DFT results

[harmonic transition-state theory on rev-vdW-DF2] CH3OH* → CH2OH* + H* on Mo(110) precovered with 10.7 O/nm², 1.12 nm² of surface per periodic cell (remark: this method missed its lab check on clean surfaces' barriers; the layer has a lower arrangement that the search missed; any barrier to entering the layer is left out): log10 γ (reaction probability per gas-phase collision with the surface, no blocking by the layer, 300 °C) = -4.9
[harmonic transition-state theory on RPBE//rev-vdW-DF2] the reaction Ru(Me-amd)2(CO)2* → Ru(Me-amd)2(CO)* + CO* on Ru(10-15) precovered with 1.8 Me-amd per nm², 1.69 nm² cell, Me-amd: N,N'-dimethylacetamidinate (remark: any barrier to entering the layer is left out; may be too fast, as any rise to the separated fragments isn't counted): log10 γ (reaction probability per gas-phase collision with the surface, no blocking by the layer, 300 °C) = -28.1